We ran PET-OMat-S (machine-learned potential) on AlB2As3 (Cm, no. 8) and found that its volume is 17.0 Å³ per atom. When IrTiGe (P-6m2, no. 187) is calculated with r2SCAN, the energy of formation is -0.75 eV per atom.